Calculated properties

CaPt5Ge2 (Immm); r²SCAN (remark: metallic, and in good metals electrons carry most of the heat); bulk over shear modulus 2.68; longitudinal sound speed 4.24 km/s; transverse sound speed 2.12 km/s; mean sound speed 2.37 km/s; Debye temperature 274 K; minimum lattice thermal conductivity 0.71 W/(m K)
C7H5AgN4 (P21/c); r2SCAN+rVV10; field gradient Vzz (Ag) 15.3 ×10²¹ V/m²; field gradient's asymmetry (Ag) 0.37